DFT results

* C dangling bond (backed by three C) near the SiO2/diamond(111) interface, 0.7 Å into the diamond from interface 1, total charge +1, reaction: C-H + H on an anion → bare C + H2: HISS (remark: one path at one site in one model; not checked against measurements) energy of the initial state relative to the neutral dangling bond alone, H2 in the gas and a hole at the valence edge of diamond -3.43 eV, energy of the transition state relative to the neutral dangling bond alone, H2 in the gas and a hole at the valence edge of diamond 0.15 eV, energy of the final state relative to the neutral dangling bond alone, H2 in the gas and a hole at the valence edge of diamond -0.15 eV